Computed values

Ba5Ge2Bi in Fmmm by HSE => average DOS within approximately ±0.4 eV of the Fermi level 0.353 states/eV per atom
Tl6SI4 in P4/mnc, Cl incorporated on the I sublattice (Cl(I)), 1 out of 16 by r²SCAN => lattice constant a 9.293 Å, c 9.761 Å, average distance from the impurity site to the 6 nearest atoms 3.290 Å, ΔV/V (per-atom volumes) -1.288 %